Calculated properties

Tetrakis(dimethylamido)hafnium adsorbed on a full inhibitor layer of C6H6 (bound by C6H6 → C6H5* + ½ H2; 2.7 per nm²) on bare W(110) (1.48 nm² cell) was studied in rev-vdW-DF2//r2SCAN+rVV10 (remark: not checked against measurements), where its adsorption energy for molecular (undissociated) adsorption, negative if favourable equals -0.79 eV. polar orthorhombic (Pca21) Hf0.25Zr0.75O2 with Ba on 6.25% of the cation sites and compensating vacancies on 3.12% of the O sites (stress-free, one quasi-random Zr23Hf7Ba2O62 cell) was studied in r²SCAN (remark: not checked against measurements), where its K_VRH equals 175 GPa and its GH equals 91 GPa. Within ωB97X-D3(BJ), the reactant complex of the gas-phase ligand exchange Nb((CH3)3CN)(N(CH3)2)3 + BH3 → NbH((CH3)3CN)(N(CH3)2)2 + BH2N(CH3)2 (singlet) is found to have a B–N separation for the bond created by the reaction of 3.39 Å and a Mayer bond order of the B–N bond formed in the reaction of 0.00. Within RPBE//rev-vdW-DF2, CH3CH2CH2C(ads) on NbSi2(10-12) with Si termination (remark: the same calculation in rev-vdW-DF2 missed its lab check) is found to have a ΔE_form (ref. CH4(g) and H2(g)) of 3.61 eV.